Simulation summary

LiLuTe2 (P3m1) / DFT-r2SCAN / hole effective mass (harmonic mean over directions) 0.345 m0
In₅AsSb₄ (I4̄m2) / rev-vdW-DF2 (remark: doubtful: it includes the strain energy of another functional's geometry) / heat of formation -0.08 eV per atom
Ga2NSb (Pmc21), at 6 GPa / HSEsol+SOC / calculated electronic band gap 0.00 eV
TaNbAsP (Pc), +1% biaxial strain in the (010) plane / SevenNet-l3i5 (machine-learned potential) / lowest zone-center optical phonon frequency (negative if imaginary) 93.82 cm-1